First-principles data

When Ru5Al2 (space group R-3m, #166) is calculated with SevenNet-0 (machine-learned potential), the lowest optical phonon frequency at Γ (imaginary shown as negative) is 51.32 cm-1.
We ran HSE on ZnY2Pd3 (space group P4/mmm, #123) and found that its V/N is 19.2 A^3/atom.
When BeCuGaSe3 (space group Cc, #9) ((001) biaxial strain, ε = +1%) is calculated with GLLB-SC, the reciprocal of the direction-averaged inverse hole effective mass is 0.407 m_0.
When MoB (space group I41/amd) (-1.5% uniaxial strain along [001]) is calculated with HSE, the mean density of states in a window of roughly ±0.2 eV centred on EF is 0.274 states/eV per atom, the strain energy is 3.821 meV atom⁻¹ and the axial stress under uniaxial loading (tensile positive) is -7.949 GPa.